[LAK ΔSCF on r²SCAN geometries] amorphous InGaZnO₄ cooled from the melt at 3 K/ps, Zn atom (neighbours O at 1.94, 1.96 and 2.07 Å; H at 1.62 Å; nearest metal Zn at 2.67 Å; 1.62 Å from the defect) at interstitial H (charge -1; as H on metal; nearest metals Zn at 1.6 Å, Zn at 1.7 Å, Ga at 2.7 Å, In at 2.9 Å and In at 3.3 Å) (remark: not checked against measurements; a learned potential made the glass; usually not the lowest form at this charge; without the cell's charged background, about 0.2 eV higher per unit of positive charge): core-level Zn 2p binding-energy shift (relative to its element's mean in the defect-free film) = 0.12 eV